DFT results

Compound; System; Theory; Remark; Stable charge with the Fermi level at the VBM of amorphous Hf0.5Zr0.5O2 [e]; Stable charge with the Fermi level at the CBM of amorphous Hf0.5Zr0.5O2 [e]
oxygen interstitial close to the amorphous Hf0.5Zr0.5O2/amorphous SiO2 interface; 1.2 Å into the amorphous Hf0.5Zr0.5O2 from interface 1, bonded to 3 Zr at charge +1, bonded to 3 Zr at charge -2; TASK; "one site in one model; shallow levels aren't counted; includes a wider rearrangement of the stack; the defect moves or rebonds away from this site"; 0.00; -2